{"compound": "half-Heusler LiZnAs", "space_group": "F-43m", "method": "r2SCAN", "longitudinal speed of sound in a polycrystal [km/s]": 5.104, "transverse speed of sound in a polycrystal [km/s]": 3.144, "elastic Debye temperature [K]": 400.5}
{"compound": "bcc antimony", "method": "PET-OMat-S (machine-learned potential)", "longitudinal speed of sound in a polycrystal [km/s]": 3.379, "transverse speed of sound in a polycrystal [km/s]": 1.526, "elastic Debye temperature [K]": 170.2, "experimental value": "Sb (R-3m): longitudinal speed of sound = 3420 m/s, transverse speed of sound = 1800 m/s (295 K); Sb (rhombohedral, R-3m): Debye temperature = 211 K (0 K)"}
{"compound": "Ba2ZrSnO6", "space_group": "Fm-3m", "method": "LDA", "longitudinal speed of sound in a polycrystal [km/s]": 6.696, "transverse speed of sound in a polycrystal [km/s]": 3.847, "elastic Debye temperature [K]": 527.0}
{"compound": "Sc4C3N", "space_group": "Pm-3m", "method": "r²SCAN+D3(BJ)", "longitudinal speed of sound in a polycrystal [km/s]": 8.804, "transverse speed of sound in a polycrystal [km/s]": 4.929, "elastic Debye temperature [K]": 707.9}
{"compound": "ordered ZnSn0.5Si0.5O3", "space_group": "R3", "method": "PBEsol", "longitudinal speed of sound in a polycrystal [km/s]": 6.128, "transverse speed of sound in a polycrystal [km/s]": 2.783, "elastic Debye temperature [K]": 430.9}